Ni₄Cu₃ (No. 139), (1 0 0) slab, 6.2 Å slab | DFT (r2SCAN) | avg. NN distance rNN 2.406 Å | film thickness (nucleus to nucleus) 4.915 Å | minimum interatomic distance 2.367 Å
Ge₄Sb₄S₅Te₅ (No. 1), chlorine at the sulfur position (Cl(S)) (site 4 of 5), 1 out of 10 | DFT (PBEsol) (remark: doubtful: it includes the strain energy of another functional's geometry) | substitution energy -0.07 eV